{"formula": "CeIBr", "sg": "P6_3/mmc", "xc": "r2SCAN+rVV10", "volume [Å³ per atom]": 36.1}
{"formula": "Mn4In4Se5S5", "sg": "Cm", "xc": "r2SCAN+rVV10", "hole mass within layers [m_e]": 0.78, "hole density of states mass [m_e]": 1.3, "effective density of valence states at 300 K [per cm³]": 3.7e+19, "distance to the next valence band of its spin [eV]": 0.04, "distance to the valence top of the other spin [eV]": 0.29}
{"formula": "Sr3Mg4Ga4", "sg": "Immm", "xc": "r2SCAN", "nearest neighbours (Ga–Ga) [Å]": 2.61, "nearest neighbours (Mg–Ga) [Å]": 2.74, "nearest neighbours (Sr–Ga) [Å]": 3.40}
{"formula": "YZrIn6", "sg": "P4/mmm", "xc": "r2SCAN", "unscreened plasma energy of free electrons [eV]": 5.21, "lowest plasmon [eV]": 12.59, "plasmonic quality −ε1/ε2 at 633 nm": 0.20, "sunlight absorbed by an opaque piece [%]": 33, "daylight through a 10 nm film [%]": 16, "width of hyperbolic range [eV]": 0.00}
{"formula": "monocalcium phosphate (CaH4P2O8)", "sg": "P-1", "xc": "r2SCAN", "elastic constant (C24) [GPa]": 15.7, "elastic constant (C25) [GPa]": 1.1, "elastic constant (C26) [GPa]": 3.4, "elastic constant (C34) [GPa]": 21.7, "elastic constant (C35) [GPa]": 0.7, "elastic constant (C36) [GPa]": 9.4}
{"formula": "RbNbSi3O9", "sg": "P-6c2", "xc": "r2SCAN", "hole mass (in the ab plane) [m_e]": 7.9, "hole mass (along c) [m_e]": 1.1}
{"formula": "ThRu2B2", "sg": "Fddd", "xc": "r2SCAN", "field gradient Vzz (Th) [×10²¹ V/m²]": 10.9, "field gradient's asymmetry (Th)": 0.32, "quadrupole coupling size (Th) [MHz]": 817, "highest NQR line (Th) [MHz]": 240, "field gradient Vzz (Ru) [×10²¹ V/m²]": 11.8, "field gradient's asymmetry (Ru)": 0.28}
{"formula": "Ba3Ga3Ge2", "sg": "Cmcm", "xc": "r2SCAN", "permittivity at 633 nm (ε1)": 5.6, "permittivity at 633 nm (ε2)": 15}